{"formula": "NiPtW", "sg": "I4mm, no. 107", "case": "(110) slab, thickness t = 9.6 Å", "xc": "PET-OMat-S (machine-learned potential)", "surface formation energy [J/m²]": 2.53}
{"formula": "Co3Fe4Ni2Pt", "sg": "Amm2, no. 38", "case": "(010) slab, thickness t = 3.6 Å", "xc": "MACE-MPA-0 (machine-learned potential)", "surface formation energy [J/m²]": 2.11}